At the DFT-r2SCAN level, a free-standing 0.99 nm thick (110) film of CuAl$_2$ (I4/mcm, tetragonal) (9-layer slab, Al-terminated on both sides, outermost Al–Al interlayer spacing 1.35 Å before relaxation, ordered Cl adlayer on the top surface at 4.9 atoms/nm²) (remark: this method missed its lab check on elements' work functions) shows an average work function of the top and bottom surfaces of 4.47 eV.